Calculated properties

## Al5As4GaSb2 in P3m1, trigonal, Zn replacing Al (site 2 of 5), substitution level 1/20
DFT (PBEsol) results
remark: doubtful
net spin magnetic moment per cell: 0.408 μB
largest on-site spin moment: 0.018 μB

## La2O6PtZn in C2/m, monoclinic, Ga replacing Zn, substitution level 1/4
DFT (r2SCAN) results
remark: doubtful: the moment doesn't fit the electron count, so bands are partly filled on this k-mesh
net spin magnetic moment per cell: 0.849 μB
largest on-site spin moment: 0.231 μB

## ordered In0.25Ga0.75Te0.25Se0.75 in P3m1, trigonal, Bi replacing Te, substitution level 1/4
r2SCAN+D3(BJ) results
remark: doubtful: the moment doesn't fit the electron count, so bands are partly filled on this k-mesh
net spin magnetic moment per cell: 0.556 μB
largest on-site spin moment: 0.105 μB

## B20 RuGe in P213, Sn substituting for Ru, 1 in 16
DFT (PBEsol) results
remark: doubtful
net spin magnetic moment per cell: 0.498 μB
largest on-site spin moment: 0.060 μB

## LiO6Pb2Tl in R3, rhombohedral, Sc replacing Pb (site 2 of 2), substitution level 1/8
DFT (r2SCAN) results
net spin magnetic moment per cell: 1 μB
largest on-site spin moment: 0.176 μB

## hexagonal Br3La in P63/m, hexagonal, O replacing Br, x_O = 8.33%
DFT (PBEsol) results
net spin magnetic moment per cell: 1 μB
largest on-site spin moment: 0.429 μB

## y-O7Si2Y2, Fe replacing Si (site 1 of 2), substitution level 1/8
r2SCAN+rVV10 results
net spin magnetic moment per cell: 4 μB
largest on-site spin moment: 2.953 μB

## ordered AlTe0.5Se0.5 in P3m1, trigonal, Zn replacing Al (site 2 of 4), substitution level 1/16
PBEsol+D3(BJ) results
remark: doubtful: the moment doesn't fit the electron count, so bands are partly filled on this k-mesh
net spin magnetic moment per cell: 0.529 μB
largest on-site spin moment: 0.020 μB